MgLaNO (Pmc2_1, #26); DFT (r2SCAN) (remark: doubtful); directional harmonic mean hole mass ⟨1/m_h*⟩⁻¹: 1.139 m₀
Ca5Bi2O2 (P4/mmm, #123); DFT (PBEsol); directional harmonic mean hole mass ⟨1/m_h*⟩⁻¹: 0.175 m₀; Hill shear modulus: 34.40 GPa; aggregate Young's modulus Y (VRH): 85.30 GPa; elastic stiffness c11: 89.53 GPa; elastic stiffness c12: 53.67 GPa; elastic stiffness c13: 25.18 GPa
Rb2PdCdHgCl8 (Cm); DFT (r2SCAN) (remark: doubtful); directional harmonic mean hole mass ⟨1/m_h*⟩⁻¹: 4.715 m₀
CsRbGe2F6 (Pm); N12 (remark: doubtful); directional harmonic mean hole mass ⟨1/m_h*⟩⁻¹: 1.752 m₀
Lu3InC2F4 (Cm, #8); r2SCAN+D3(BJ) (remark: doubtful); directional harmonic mean hole mass ⟨1/m_h*⟩⁻¹: 0.710 m₀
YScGaN3 (P3m1); GLLB-SC; directional harmonic mean hole mass ⟨1/m_h*⟩⁻¹: 0.697 m₀
Li2CaMgBr4Cl2 (P1, #1); EV93 (remark: doubtful); directional harmonic mean hole mass ⟨1/m_h*⟩⁻¹: 2.277 m₀
Rb3YCl6 (R-3, #148); DFT (PBEsol) (remark: doubtful); directional harmonic mean hole mass ⟨1/m_h*⟩⁻¹: 4.243 m₀
LiH3SO (C2/m, #12); rVV10 (remark: doubtful); directional harmonic mean hole mass ⟨1/m_h*⟩⁻¹: 1.718 m₀
LiInO2 (R3m, #160); mBJ (remark: doubtful); directional harmonic mean hole mass ⟨1/m_h*⟩⁻¹: 2.173 m₀
ordered Al0.5In0.5O (I4mm, #107); DFT (PBEsol) (remark: doubtful); directional harmonic mean hole mass ⟨1/m_h*⟩⁻¹: 0.766 m₀
MgZn5S4Se2 (P3m1); DFT (r2SCAN); directional harmonic mean hole mass ⟨1/m_h*⟩⁻¹: 0.438 m₀
Al4PAsSb2 (R3m, #160); r2SCAN+rVV10; directional harmonic mean hole mass ⟨1/m_h*⟩⁻¹: 0.267 m₀
ZrTa3O6 (R-3, #148); MS1; directional harmonic mean hole mass ⟨1/m_h*⟩⁻¹: 2.433 m₀
ScAlO3 (P2_1/m, #11); TASK (remark: doubtful); directional harmonic mean hole mass ⟨1/m_h*⟩⁻¹: 2.412 m₀
AlPbO3 (P-31m, #162); DFT (r2SCAN); directional harmonic mean hole mass ⟨1/m_h*⟩⁻¹: 0.185 m₀
LaAlB2O6 (R-3, #148); AM05; directional harmonic mean hole mass ⟨1/m_h*⟩⁻¹: 2.534 m₀
CsInC2S6 (R-3, #148); DFT (PBEsol); directional harmonic mean hole mass ⟨1/m_h*⟩⁻¹: 1.361 m₀; Hill shear modulus: 10.14 GPa; aggregate Young's modulus Y (VRH): 26.63 GPa; elastic stiffness c11: 49.42 GPa; elastic stiffness c12: 10.54 GPa
In2SnCl2Br2 (C2/m, #12); r2SCAN+rVV10 (remark: doubtful); directional harmonic mean hole mass ⟨1/m_h*⟩⁻¹: 0.705 m₀
Mg2SiGeO6 (R3, #146); mBJ; directional harmonic mean hole mass ⟨1/m_h*⟩⁻¹: 2.622 m₀
MgHg2ZnS4 (R3m, #160); PBEsol+D3(BJ); directional harmonic mean hole mass ⟨1/m_h*⟩⁻¹: 0.245 m₀
GaNbO4 (F-43m, #216); hybrid DFT (HSE06) (remark: doubtful); directional harmonic mean hole mass ⟨1/m_h*⟩⁻¹: 3.642 m₀
Be2CdHgSe4 (I-4, #82); DFT (PBEsol); directional harmonic mean hole mass ⟨1/m_h*⟩⁻¹: 0.326 m₀; Hill shear modulus: 28.86 GPa; aggregate Young's modulus Y (VRH): 75.27 GPa; elastic stiffness c11: 94.33 GPa; elastic stiffness c12: 53.47 GPa
AuCdI3 (C2/m, #12); PBEsol+D3(BJ) (remark: doubtful); directional harmonic mean hole mass ⟨1/m_h*⟩⁻¹: 1.149 m₀